First-principles data

crystal; system; method; remark; result
non-crystalline SiO2 with free OH at an areal density of 1.4 nm⁻²; etch step (*O)3SiF + H2O(g) → (*O)2SiF(OH) + *OH (H2O breaking the Si-O back bond), attack on the 1.66 Å bond of the Si with pre-reaction bonds to F (1.58 Å) and O (1.62, 1.64, 1.66 Å), in a cell of 1.45 nm²; rev-vdW-DF2//r²SCAN+rVV10; "not checked against measurements; one patch of a glass that a learned potential made; one site of one small amorphous model; the surface is metastable, as it has a lower form"; "initial-state adsorption energy E_ad (negative for binding) -0.69 eV; product energy minus the sum of the isolated reactant energies -1.46 eV; product energy relative to the separated reactants at the best site found -1.49 eV"
otherwise hydrogen-covered silicon (001)-(2×1) surface with SB steps in the nonrebonded configuration; reaction PH3(g) → PH2* + H* (dissociative adsorption) at two neighbouring atoms of a step's edge (bare Si and bare Si), lateral cell area of 4.73 nm²; r²SCAN+rVV10; not checked against measurements; "pre-reaction adsorption energy, negative when bound -0.93 eV; reaction energy with the separated reactants as the zero of energy, to the product -2.45 eV"